Calculated properties

We ran rMS-RPBEl on Ag2TlO4 [I41/a] and found that its calculated band-gap energy is 0.0 eV.

We ran DFT (PBEsol) on Sr2Pt3CdSb4 [No. 115] and found that its cell volume per atom is 24 Å3/atom.

When Cd3S2Se [No. 15] is calculated with DFT (PBEsol), the Hill shear modulus is 35.26 GPa, the Hill Young's modulus EH is 92.12 GPa, the Poisson's ratio (Hill) is 0.306, the longitudinal acoustic velocity (polycrystalline average) is 4.427 km s⁻¹, the isotropic aggregate VS is 2.339 km s⁻¹ and the θD^el is 283.8 K.

When TaPt8 [No. 139] is calculated with DFT (r2SCAN), the formation energy per atom is -0.4 eV per atom.

When Ti2Al7 [No. 69] is calculated with DFT (PBEsol), the density of states within about 0.2 eV of the Fermi energy is 0.537 states/eV per atom, the Hill shear modulus is 55.06 GPa, the Hill Young's modulus EH is 140.4 GPa, the Poisson's ratio (Hill) is 0.275, the longitudinal acoustic velocity (polycrystalline average) is 7.315 km s⁻¹ and the isotropic aggregate VS is 4.076 km s⁻¹.

We ran r²SCANh on C2H6Cl5SeTa [No. 36] ((001) in-plane biaxial strain of +2%, no out-of-plane cell relaxation) and found that its calculated band-gap energy is 3.3 eV.

When rhombohedral BiFeO3 [No. 161] is calculated with hybrid DFT (HSE06) (remark: doubtful), the orientationally averaged effective hole mass (harmonic average) is 1.728 mₑ.

When Mg3Pb3Se5Te [No. 156] is calculated with DFT (PBEsol), the average electron effective mass is 0.62 mₑ.